DFT results

r2SCAN on HSE06 geometries predicts that C on N's site next to Hf on Al's site in wurtzite AlN (P63mc) (charge -1, spin 1/2, about Cs symmetry, nucleus: Al with 4 N at 1.85 to 1.91 Å, 5.29 Å from the atom with the most spin) has a ²⁷Al CQ of 2.35 MHz and an atomic spin population (Voronoi partitioning) of 0.013 electrons.

r2SCAN predicts that one additional Ni atom in an amorphous SiOₓ network with x = 1.75 (q = +1, average of the lowest-energy sites of the cells) (remark: the glass is a bond-switching model) has a M_tot of 1 μ_B.

ωB97M-V/SMD//B3LYP-D4 predicts that the intermediate in the aqueous cleavage of the Si-N bond of Si(OH)3-NHSi(NH2)3 (a cluster model of silicon nitride) by HF (3 further explicit waters, etchant at 1 mol/L, associative path; at this point: adduct) has a WBI of the Si–N bond to the leaving group of 0.40, an IAO atomic charge at the Si centre of 1.90 e, an IAO atomic charge on the departing N atom of -0.95 e and a Si-F WBO (newly formed bond) of 0.51.

HSE06 on r2SCAN+rVV10 geometries predicts that polar orthorhombic (Pca21) ZrO2 with Y on 3.12% of the cation sites, Gd on 3.12% of the cation sites and compensating vacancies on 1.56% of the O sites (stress-free, one quasi-random Zr30YGdO63 cell, uniform polarization reversal with the polar and spacer layers swapping roles) (remark: not checked against measurements) has a transition-state energy for polarization switching, relative to the initial polar state of 32.5 meV per formula unit.

r2SCAN+rVV10 predicts that the reaction OH(surface) + HBr(g) → Br(surface) + H2O(g) on GaN(10-10), with one OH on each top Ga and one H on each top N, after replacing 2.0 OH per nm² by Br (0.99 nm² cell) (remark: not checked against measurements) has a mean ΔE_rxn from zero up to this coverage of -0.66 eV and an interval-averaged reaction energy (coverage from 1.0/nm² to the current coverage) of -0.63 eV.

r2SCAN predicts that Mg on In's site next to P on In's site in zinc-blende InP (F-43m) (charge +1, Cs symmetry, local vibrational mode: the highest of 12 found about its light atoms) (remark: further local modes may be missing) has a fraction of the mode's kinetic energy localized on the defect's P atom of 0.61, a fraction of the mode's kinetic energy on one P atom 2.23 Å from the defect P atom of 0.24, a max. E_kin(atom)/E_kin(mode) among the 3 P atoms at 2.27 Å from the defect P of 0.05, a 2nd largest fractional contribution to the kinetic energy of the mode among the 3 phosphorus atoms 2.27 Å from the defect's phosphorus atom of 0.03, a 3rd largest fractional contribution to the kinetic energy of the mode among the 3 phosphorus atoms 2.27 Å from the defect's phosphorus atom of 0.03 and a tilt of the defect P atom's oscillation direction away from ⟨111⟩ of 12 deg.

HSE06 gives an Al vacancy near the Si3N4/Al0.25Ga0.75N interface, polar faces of Al0.25Ga0.75N (5.8 Å deep in Al0.25Ga0.75N, measured from interface 1 (metal-polar (0001) face of Al0.25Ga0.75N against Si3N4), 4 N neighbours) (remark: one site in one model; this method missed its lab check) a Fermi-contact term A_iso for N-14, atom of highest spin density, q = 0 of 11.4 MHz.

HSE06 on r2SCAN geometries predicts that a Ga atom (bonded to 4 O; 3.68 Å from the defect) at interstitial H (charge -1; as a hydroxyl; nearest metals Ga at 2.2 Å, Ga at 2.4 Å, In at 2.7 Å, In at 3.0 Å and Ga at 3.2 Å) in amorphous InGaO_x (In/Ga = 1/5) (remark: such values missed their lab check; a learned potential made the glass; metals trap two of the electrons, and in HSE06 such forms are almost never as stable as charge +1; includes a lasting rearrangement of the glass) has a NQCC C_Q for Ga-71 of 16.6 MHz.

optB88-vdW//rev-vdW-DF2 gives the bond-breaking step that turns adsorbed Hf(NH3)F2 into adsorbed Hf(NH3)F plus fluorine adatom on Hf/N-terminated HfN(100) (remark: the same calculation in rev-vdW-DF2 missed its lab check) an intrinsic activation energy of the surface step, from the adsorbed reactant of 1.27 eV.

RPBE predicts that NbAl3 (I4/mmm) (D0₂₂, ideal shear in the (001)[010] system, relaxed (other stresses zero)) (remark: the same calculation in r2SCAN missed its lab check; in r2SCAN an instability sets in before the peak) has an ideal shear strength τ_max (first peak of true stress vs. strain) of 17.7 GPa.

LDA on rescaled PBEsol geometries gives the A step (close-packed, with a square microfacet) on the (111) surface of Ni (Fm-3m) (unreconstructed, one layer high, from the vicinal (335) surface with terraces 7.8 Å wide) (remark: such dipoles came out smaller than the few measured ones) a step-induced dipole moment μ per edge repeat (μ > 0 lowers the work function) of 0.125 D.

r2SCAN predicts that H(i)-Al(Ge) in hexagonal GeO2 (charge 0, C1 symmetry, local vibrational mode: the 4th highest of 6, in a phonon gap) (remark: its lab check passed, but had no case like this) has a Δω_harm (¹⁶O → ¹⁸O at an O site 0.98 Å from the defect H) of -22.6 cm⁻¹.

DD-PBE0 on HSE06 geometries predicts that Zn(Ga)-W(In) in InGaZnO4 (P2/m) (Ga/Zn row ordering, q = +1, S = 1/2, In site (6 × O, mean distance 2.19 Å), ~C1 symmetry) has a sum of Ga atomic spin populations of 0.01 electrons, a sum of In atomic spin populations of 0.03 electrons, a sum of O atomic spin populations of 0.19 electrons, a sum of W atomic spin populations of 0.77 electrons and a sum of Zn atomic spin populations of 0.01 electrons.

r2SCAN+rVV10 predicts that a Bi-for-Al substitution in cubic aluminium antimonide has a net atomic charge of Bi from Bader analysis, defect charge state +2 of 0.20 e, a net atomic charge of Bi from Bader analysis, defect charge state +1 of 0.27 e and a net atomic charge of Bi from Bader analysis, defect charge state 0 of 0.34 e.

HISS predicts that oxygen interstitial close to the amorphous HfO2/amorphous Al2O3 interface (0.9 Å into the amorphous HfO2 from interface 1, bonded to 1 Hf + 1 O at charge +2, bonded to 2 Al + 1 Hf at charge -2, Fermi level at the VBM of amorphous HfO2, against O2 molecules) (remark: one site in one model; not converged with the cell's size; its depth differs with its charge; not checked against measurements) has a formation energy, charge state -1 of 3.68 eV and a formation energy, charge state -2 of 5.29 eV.

ωB97M-V/SMD//B3LYP-D4 predicts that the aqueous Hf(OH)F2-OHf(OH)3 + HF reaction (Hf–O cleavage, HfO2 cluster model) (3 additional explicit H₂O, etchant at 1 mol L⁻¹, path starting with binding of the new group at the metal center) (remark: this method missed its lab check; the metal has fewer neighbors than in many solids, so may react far more easily than its film; the metal may hold too few waters; ωB97M-V's barriers on metals are below measured ones; forms with a further bridge, which can be much lower, were left out) has a Gibbs free energy barrier at 25 °C (largest rise from the reactants or any preceding minimum) of 63.2 kJ mol⁻¹ and a log10 of the pseudo-first-order Eyring rate constant per bond in s⁻¹ at 25 °C and 1 mol/L etchant of 1.7.